compound, space group, case, functional, result
half-Heusler ScRhTe, -, +0.75% biaxial strain parallel to (001), rev-vdW-DF2, strain energy per atom 1.232 meV atom⁻¹; mean biaxial stress (tension positive) 1.249 GPa
cadmium telluride, -, "under uniaxial strain of +4.5% in the [110] direction, other dimensions fixed", r²SCAN+D4, strain energy per atom 13.43 meV atom⁻¹; longitudinal stress in uniaxial tension (+) or compression (−) 2.666 GPa
rhombohedral InAlN2, R3m, "under biaxial strain of +1.6% in the (10-10) plane, other dimensions fixed", PBEsol+D3, strain energy per atom 7.928 meV atom⁻¹; mean biaxial stress (tension positive) 5.890 GPa
trigonal cesium bismuth bromide, P-3m1, +1.5% biaxial strain parallel to (0001), PBEsol, strain energy per atom 0.995 meV atom⁻¹; mean biaxial stress (tension positive) 0.266 GPa